Calculated properties

r2SCAN meta-GGA run on NbVW14 (Cmmm) finished: quadrupole coupling size (V) = 1.29 MHz, highest NQR line (V) = 0.268 MHz
r2SCAN meta-GGA run on Bi5CuS8 (C2) finished: electrons per atom (filled shells, Bi 6s) = 1.9, band centre from the valence band top (filled shells, Bi 6s) = -10.85 eV, electrons per atom (filled shells, Bi 6p) = 2.2, electrons per atom (filled shells, Cu 3d) = 9.7, band centre from the valence band top (filled shells, Cu 3d) = -1.54 eV, electrons per atom (filled shells, S 3p) = 4.7
r2SCAN+U run on VZn₂O₄ (Imma, No. 74) finished: mean spins with what they induce (V) = 1 μB
r2SCAN meta-GGA run on Al₃Ca₇N₂ (Cmmm, No. 65) finished: colour CIELAB (L*) = 67, colour CIELAB (a*) = -3, colour CIELAB (b*) = -6, colour CIELAB (C*) = 6